Computed values

Q: What does r2SCAN0 give for Cs15Ca16PdI16Br32 (space group Cm)?
A: The volume is 39.2 Å³/atom.

Task: estimate the r2SCAN result for Zn12As7Te2 (space group C2/m).
Answer: volume 21.9 Å³/atom